At the LAK with a full core hole on r²SCAN geometries level, an O atom (neighbours Ga at 1.81 Å (which has 4 O), Ga at 1.87 Å (5 O), In at 2.20 Å (6 O)) in amorphous indium gallium oxide with an atomic In:Ga ratio of 3:1 (defect-free, quenched sample 5, 1 eV broadening, energy scale calibrated to ZnO's measured peak) (remark: not checked against measurements; a learned potential made the glass) shows an O K-edge absorption intensity at the top of peak 1 of 3 (as a cross section) of 1.14 Mb, a X-ray absorption cross-section σ at the 2nd of 3 O K-edge peaks of 0.74 Mb and a maximum cross-section of the 3rd of 3 peaks in the O K-edge absorption spectrum of 0.73 Mb. At the rev-vdW-DF2 with HSE06 band edges level, the Ir_Ba defect in rhombohedral BaO3Ti (with the pure elements as reservoirs) (remark: not checked against measurements) shows a defect formation energy at mid-gap of 8.50 eV and an equilibrium charge state for a mid-gap Fermi level of 1 e. According to rev-vdW-DF2//r²SCAN+rVV10, the reaction O-H* + Sn(NMe2)4 → O-Sn(NMe2)3* + HNMe2 (first ligand exchange) on hydroxylated β-Ga2O3 (010) with 5.8 on-top OH/nm² and 5.8 bridging OH/nm² (1.37 nm² cell) (remark: r2SCAN+rVV10 missed its lab check on barriers; a lower path may exist; the path ends above the lowest product, and the step's own rise may be far lower) has an overall ΔE‡ including the desorption step (greatest rise from any state to any that follows it) of 0.53 eV. According to r²SCAN+rVV10, a Pca2_1 Hf0.5Zr0.5O2 (100) slab in vacuum (6 cation layers) (polar axis c, Hf and Zr in alternate planes, with 1 × (3 O replaced by 2 N) on each face per 26 Å² cell) (remark: not checked against measurements) has a vacuum-level shift on going from the negatively to the positively polarised face of -0.14 eV. At the r2SCAN level, Al diffusion along the Σ7(321)[-111] STGB in fcc Rh (remark: this method missed its lab check) shows a ΔE_seg (reference: most stable solute site in bulk Rh, negative = segregation favored) of -0.12 eV. According to r²SCAN+rVV10, the etch step (*GeH)(*Si)2Si(OH) + HBr(g) → (*GeH)(*Si)2SiBr + H2O(g) (HBr replacing OH) on OH/H-terminated Si0.5Ge0.5(100) (OH on Si and H on Ge in each dimer, alternating sides of the row) (at the Si that starts bonded to O at 1.66, Si at 2.35, Si at 2.36 and Ge at 2.47 Å, whose 1.66 Å bond breaks, 1.22 nm² cell) (remark: its k-points omit Γ, so the gap may be too wide; one random arrangement of the alloy) has an E_HOMO (slab, before reaction, vs. vacuum) of -4.73 eV, an energy of the lowest unoccupied state of the initial slab, referenced to vacuum of -3.24 eV and an E_HOMO − E_vac of the slab (after the step, any gaseous product desorbed) of -4.93 eV. At the PBEsol on r²SCAN geometries level, Si migration by the vacancy mechanism in IrO2 (P42/mnm) (on Ir's site, paired with a vacancy of Ir) (remark: not checked against measurements) shows a solute–vacancy binding energy (positive = attractive) of 0.01 eV. At the PBEsol level, polar orthorhombic (Pca21) Hf0.5Zr0.5O2 with Sc on 12.5% of the cation sites and compensating vacancies on 3.12% of the O sites ((111) film at -2% biaxial strain, one quasi-random Hf14Zr14Sc4O62 cell, uniform polarization reversal through the tetragonal structure) (remark: not checked against measurements; the polar phase is strongly distorted) shows a ferroelectric switching barrier of 17.1 meV per formula unit, an energy of the switched state relative to the initial state, with the dopant sites unchanged of 10.8 meV per formula unit and a spontaneous polarisation along c, taken as half the switched charge of 41.5 μC/cm².